Calculated properties

PrThPd6 (Fm-3m) / r2SCAN / minimum ħω_p over polarizations 4.28 eV / median-to-maximum ratio of the plasma frequencies along the three principal axes 1 / solar absorptivity of a planar surface 52 % / luminous transmittance in daylight (10 nm film) 17 % / LSPR quality factor −ε′/ε″ (λ = 633 nm) 0.00 / reflectivity at 633 nm 51 %